| Formula | Space group | System | Theory | Maximum distance from Si to its first-shell neighbors [angstrom] | out-of-plane strain ε⊥ for the (001) orientation [%] |
|---|---|---|---|---|---|
| PtPdSi2 | Pmn21, No. 31 | (001) in-plane biaxial strain of -2% | GGA-PBE | 2.789 | 2.187 |